Ni2MnTi3(PO4)6 in R3 | r²SCAN+U | field gradient Vzz (Mn): 3.12 ×10²¹ V/m² | field gradient's asymmetry (Mn): 0.00 | quadrupole coupling size (Mn): 24.9 MHz | highest NQR line (Mn): 7.47 MHz
orthorhombic InZn8Pd4 in Pmm2 | r2SCAN meta-GGA | states at the Fermi level: 0.34 per eV per atom
orthorhombic Al2InRhSc3Ge2 in Amm2 | r2SCAN meta-GGA | mean Bader basin volume (Sc): 11.8 Å³ | mean Bader basin volume (Rh): 29.9 Å³ | mean Bader basin volume (In): 21.4 Å³ | mean Bader basin volume (Al): 9.4 Å³ | mean Bader basin volume (Ge): 28.7 Å³
hexagonal CuNa2Rb3P2 in P63/mmc | r²SCAN+rVV10 | mean Bader basin volume (Rb): 30.0 Å³ | mean Bader basin volume (Na): 12.8 Å³ | mean Bader basin volume (Cu): 24.0 Å³ | mean Bader basin volume (P): 47.4 Å³